Calculated properties

* TaMoS2Te2 (space group P3m1), Bi substitutional on Te (Bi(Te)) (next to 3 Mo), dopant: Bi, 25%: PBE+D3(BJ) (remark: doubtful) DOS near E_F (about ±0.4 eV) 0.610 states/eV per atom